Computed values

clean MgO(100), surface Mg atom (bonded to 5 O, and to F of the adsorbate; 2.2 Å below the adsorbate-free surface's top heavy atom) beside reacted F2 (split into 2 × F (on Mg)), surface coverage 0.71 nm⁻² by r2SCAN ΔSCF on r2SCAN+rVV10 geometries (remark: its lab check passed, but had no case like this; other products may be lower) → core-level Mg 2p3/2 binding-energy shift (relative to the substrate's own line) 0.13 eV, initial-state part of the Mg 2p3/2 shift (relative to the substrate's own line) 0.04 eV, final-state (screening) part of the Mg 2p3/2 shift (relative to the substrate's own line) 0.09 eV